First-principles data

DFT (r2SCAN) gives substitutional Co on the Pt site (site 2 of 4) in Ca2HfPt7P3 [#22] (sublattice concentration 1/14) a substitution energy of 1.32 eV.
TM predicts that substitutional Mn on the vanadium site in B2 VRu [#221] (25% Mn-doped) (remark: doubtful: the cells may be in different spin or electronic states, so their differences needn't come from the stated change) has a density of states within about 0.4 eV of the Fermi level of 1.035 states/eV per atom.
HISS+SOC predicts that Cs3IrH6(110) [#225] (6.3 Å thick film) has a theoretical band gap of 2.43 eV.
hybrid DFT (HSE06) predicts that Cd2ZnS3 [Cc] has a volume of 23.5 Å³/atom.
MACE-MPA-0 (machine-learned potential) gives Zr substituting for Ta in Ta2RuCo5 [Cmmm] (1 in 8) a substitution energy of 0.37 eV.
HISS gives In substituting for Nb in NbAu2 [P6/mmm] (1 in 9) a density of states within about 0.4 eV of the Fermi level of 0.322 states/eV per atom.
r2SCAN+rVV10 predicts that Mo3Ru2Ni [#187] has an energy of formation of 0.13 eV/atom.
GFN1-xTB (tight binding) predicts that Al3GaNPAs2 [#8] has a transverse speed of sound in a polycrystal of 3.026 km/s and an elastic Debye temperature of 376.7 K.
hybrid DFT (HSE06) predicts that substitutional Ga on the Zn site (4-fold site) in tetragonal Zn2TiO4 (sublattice concentration 1/8) has a theoretical widest gap near the Fermi level of 2.712 eV, a theoretical gap between filled and empty levels of 1.317 eV, a net spin moment of the cell of 1 μB and a largest spin moment on one atom of 0.356 μB. When undoped Zn2TiO4 (cubic inverse spinel, Fd-3m) is measured, the optical gap is 3.56 eV (direct Tauc plot, phase assigned within multiphase powder, diffuse reflectance Tauc plot).
LAK predicts that KHfO3 [#15] (remark: doubtful: it includes the strain energy of another functional's geometry) has an energy of formation of -2.84 eV/atom.
DFT (PBEsol) predicts that PdTeO3 [P21/m] has a mean electron mass of 0.70 m_e.
rev-vdW-DF2 predicts that ordered Mg0.8Zn0.2Rh(110) [#123] (6.5 Å thick film) (remark: doubtful) has a density of states within about 0.2 eV of the Fermi level of 1.058 states/eV per atom.
hybrid DFT (HSE06) gives NbPdSi(010) [#62] (9.4 Å thick film) (remark: doubtful: it includes the strain energy of another functional's geometry) a surface energy of 2.52 J/m2.
BEEF-vdW gives Ga substituting for Al in Pd2CuAl4 [P4/mmm] (1 in 16) a density of states within about 0.4 eV of the Fermi level of 0.299 states/eV per atom.
TM gives NbCoSi [#129] a density of states within about 0.2 eV of the Fermi level of 0.479 states/eV per atom.
DFT (r2SCAN) predicts that NaLiTe(100) [#129] (11.2 Å thick film) has an electron affinity of 2.39 eV.
PBEsol+DMFT predicts that a neutral vacant O site (3-fold site) in Na4AuCoO5 [#63] (supercell of 44 atoms) has a largest lasting moment of a d shell in the paramagnet of 3.681 μB and a largest instantaneous moment of a d shell of 3.718 μB.
hybrid DFT (HSE06) predicts that ZrNi5B2(100) [#71] (8.4 Å thick film) has a density of states within about 0.2 eV of the Fermi level of 0.274 states/eV per atom.
DFT (PBEsol) predicts that the (100) surface of CaRuCoAs2 [I-4m2] (7.9 Å film) has a work function of 4.26 eV.
rVV10 predicts that LaRuSi2 [#11] (remark: doubtful: it includes the strain energy of another functional's geometry) has an energy of formation of -0.73 eV/atom.
rev-vdW-DF2 predicts that a neutral vacant Se site in TiMo3S6Se2 [#25] (supercell of 48 atoms) has a density of states within about 0.4 eV of the Fermi level of 0.395 states/eV per atom.
WC predicts that a neutral vacant Au site (site 2 of 5) in ordered Ba0.5Ca0.5Au5 [#47] (supercell of 24 atoms) has a density of states within about 0.4 eV of the Fermi level of 0.344 states/eV per atom.
DFT (LDA) gives substitutional Sc on the Ge site in GeS2 [#137] (sublattice concentration 1/8) (remark: doubtful: it includes the strain energy of another functional's geometry) a substitution energy of -2.34 eV.
OFR2 gives LaCoC(001) [#14] (11.1 Å thick film) (remark: doubtful: it includes the strain energy of another functional's geometry) a surface energy of 1.41 J/m2.